First-principles data

compound; case; method; remark; energy relative to 4 perovskite CaTiO3 + 1 rock-salt CaO [meV per formula unit]
Ruddlesden-Popper Ca5Ti4O13; stress-free; r2SCAN+rVV10; not checked against measurements; 134.8